Computed values

gallium monosulfide (GaS), nanosheet, parallel bilayer, S-on-Ga stacking; HSE06@PBE; E<sub>vac</sub> − E<sub>CBM</sub>: 3.62 eV
Bi<sub>2</sub>SSe<sub>2</sub>, nanosheet, parallel bilayer, Se-on-Bi stacking; PBEsol+D3(BJ); E<sub>vac</sub> − E<sub>CBM</sub>: 4.89 eV
indium(II) sulfide (InS), nanosheet, two monolayers stacked with a 180° twist, sulfur above sulfur; HSE06; E<sub>vac</sub> − E<sub>CBM</sub>: 4.30 eV
indium(II) telluride (InTe), nanosheet, bilayer, parallel stacking, Te over Te; HSE06@PBE; E<sub>vac</sub> − E<sub>CBM</sub>: 3.68 eV
Bi<sub>2</sub>Se<sub>2</sub>Te, nanosheet, bilayer, parallel stacking, Se over Se; PBE+D3(BJ); E<sub>vac</sub> − E<sub>CBM</sub>: 4.73 eV
Bi2SeTe2, sheet, two layers, turned 180°, Te over Te; r2SCAN; E<sub>vac</sub> − E<sub>CBM</sub>: 4.39 eV
tungsten(IV) selenide (WSe<sub>2</sub>), nanosheet, two monolayers stacked with a 180° twist, selenium above selenium; r2SCAN+rVV10; E<sub>vac</sub> − E<sub>CBM</sub>: 3.69 eV
Ge<sub>2</sub>Sb<sub>2</sub>S<sub>5</sub>, nanosheet, parallel bilayer, S-on-Sb stacking; PBE0@PBE; E<sub>vac</sub> − E<sub>CBM</sub>: 4.50 eV
WSSe, nanosheet, bilayer, 0° twist, Se at the hollow site; LDA+SOC (remark: doubtful); E<sub>vac</sub> − E<sub>CBM</sub>: 4.90 eV
titanium(IV) selenide (TiSe<sub>2</sub>), nanosheet, bilayer, parallel stacking, Se over Se; PBE+D3(BJ); E<sub>vac</sub> − E<sub>CBM</sub>: 5.65 eV
molybdenum(IV) telluride (MoTe<sub>2</sub>), nanosheet, bilayer, parallel stacking, Te over Te; HSE06@PBE; E<sub>vac</sub> − E<sub>CBM</sub>: 3.46 eV
BiSbSeTe2, sheet, two layers, turned 180°, Te over Sb; optB86b-vdW (remark: doubtful); E<sub>vac</sub> − E<sub>CBM</sub>: 4.56 eV